gaseous Hf(NEtMe)4⁺, doublet, cation of: tetrakis(ethylmethylamido)hafnium (TEMAH) | ωB97X-D3(BJ) | shortest Hf-N distance (center to ligand): 2.007 Å | longest Hf-N distance (center to ligand): 2.280 Å | smallest N-Hf-N angle: 105 degrees | largest N-Hf-N angle: 116 degrees
gaseous Hf(NMe2)4(C2H4) | PBE0-D3(BJ) | shortest Hf-N distance (centre to ligand): 2.028 Å | longest Hf-N distance (centre to ligand): 2.046 Å | shortest Hf-C distance (centre to ligand): 4.258 Å | longest Hf-C distance (centre to ligand): 4.428 Å | intrinsic atomic orbital charge on the central Hf: 1.37 e | Bader charge on the central Hf: 2.45 e
gaseous Hf(NMe2)2(OiPr)⁻, singlet, anion of: bis(dimethylamido)(isopropoxo)hafnium | ωB97X-D3(BJ) | shortest Hf-N distance (center to ligand): 2.078 Å | longest Hf-N distance (center to ligand): 2.088 Å | Hf-O distance: 1.963 Å | N-Hf-N angle: 107 degrees | smallest N-Hf-O angle: 112 degrees | largest N-Hf-O angle: 141 degrees
gaseous Hf(NH2)2(NMe2)2, name: diamidobis(dimethylamido)hafnium | ωB97X-D3(BJ) | shortest Hf-N distance (center to ligand): 2.033 Å | longest Hf-N distance (center to ligand): 2.058 Å | smallest N-Hf-N angle: 108 degrees | largest N-Hf-N angle: 112 degrees
gaseous Hf(NH2)(NMe2)2, name: amidobis(dimethylamido)hafnium | ωB97X-D3(BJ) | shortest Hf-N distance (center to ligand): 2.034 Å | longest Hf-N distance (center to ligand): 2.053 Å | smallest N-Hf-N angle: 119 degrees | largest N-Hf-N angle: 122 degrees
HfN (hafnium nitride) [Fm-3m, cubic], in tension along [100], other stresses relaxed | r2SCAN meta-GGA (remark: past the first instability in r2SCAN) | shortest Hf-N distance (among the unstrained crystal's neighbours, at the highest stress): 2.23 Å | longest Hf-N distance (among the unstrained crystal's neighbours, at the highest stress): 2.51 Å
gaseous Hf(NMe2)3(NEtMe), name: tris(dimethylamido)(ethylmethylamido)hafnium | ωB97X-D3(BJ) | shortest Hf-N distance (center to ligand): 2.046 Å | longest Hf-N distance (center to ligand): 2.053 Å | smallest N-Hf-N angle: 107 degrees | largest N-Hf-N angle: 113 degrees
gaseous Hf(NMe2)4(NH3) | PBE0-D3(BJ) | shortest Hf-N distance (centre to ligand): 2.055 Å | longest Hf-N distance (centre to ligand): 2.517 Å | intrinsic atomic orbital charge on the central Hf: 1.36 e | Bader charge on the central Hf: 2.49 e